cesium uranium chloride Cs3UCl6 (P2_1/c) by r2SCAN+U -> shortest U–Cl distance 2.77 angstrom, shortest Cs–Cl distance 3.39 angstrom